Simulation summary

formula, symmetry, system, theory, result
Al2Ir2NiRu3, P4/mmm, "(110) slab, 3.9 Å thick layer", r²SCAN+rVV10, mean density of states in a window of roughly ±0.2 eV centred on E_F 1.539 states/eV per atom
C3W2Zr2, R-3m, "(11-20) slab, 7.8 Å thick layer", DFT (r2SCAN), mean NN distance 2.125 Å; z_max − z_min of the slab's atomic positions 6.587 Å
Mg4PdZn2, R-3m, "manganese at the magnesium position (7-fold site), substituted fraction x = 1/16", r²SCAN+rVV10, mean density of states in a window of roughly ±0.4 eV centred on E_F 0.326 states/eV per atom; spin polarisation of the electronic states near the Fermi level -7.44 %; M_tot per cell 4.186 μB; maximum local spin moment 4.188 μB
Fe3Co4Pd3, P3m1, "Cu substituting for Pd (site 3 of 3), 16.7% Cu", DFT (LDA), mean density of states in a window of roughly ±0.4 eV centred on E_F 1.314 states/eV per atom; spin polarisation of the electronic states near the Fermi level -41.14 %; M_tot per cell 30.39 μB; maximum local spin moment 2.618 μB
Al2Sc3Zn, P4/mmm, -, DFT-PBEsol, C33 99.61 GPa; C44 89.72 GPa; isotropic Poisson ratio (VRH) 0.253; v_L (polycrystal) 6.236 km s⁻¹; shear sound speed (polycrystalline) 3.584 km s⁻¹; Debye temperature derived from elastic moduli 448.0 K
TiIrGe, P-6m2, -, DFT (r2SCAN), enthalpy of formation -0.75 eV/atom
AgTi2Zr3, P4/mmm, -, DFT (r2SCAN), V/N 20.2 Å³/atom
Ba4NiO8Sb, Cmmm, "neutral vacant oxygen site (next to 1 Sb), 28-atom simulation cell, with respect to the elemental phases", DFT-PBEsol, E_form 3.48 eV
Cd6HgSe7, R3m, "zinc at the cadmium position (site 4 of 6), substituted fraction x = 1/18", PET-OMAD-S (machine-learned potential), substitution energy E_sub -0.13 eV
TiAu4, I4/m, -, r²SCAN+SOC, mean density of states in a window of roughly ±0.4 eV centred on E_F 0.689 states/eV per atom
AsMg2Ni3, P6_3/mmc, "indium at the magnesium position, substituted fraction x = 1/12", hybrid DFT (HSE06), mean density of states in a window of roughly ±0.4 eV centred on E_F 0.365 states/eV per atom
B2CLu, Pbam, "(010) slab, 13.5 Å thick layer", DFT-PBEsol, specific surface energy 3.35 J m-2